First-principles data

formula	space group	theory	net moment [μB per atom]
Ce2GeTaN5	Cmc21	DFT (r2SCAN)	0.1
tetragonal CaCo2Ga2B	P4/mmm	DFT (r2SCAN)	0.0
Sc2Zr	C2/m	DFT (r2SCAN)	0.2
cubic Ra2CoMoO6	Fm-3m	r2SCAN+U	0.0